First-principles data

We ran PBEsol+D3(BJ) on tin monocarbide in R3m (remark: doubtful: it includes the strain energy of another functional's geometry) and found that its formation energy is 0.71 eV/atom.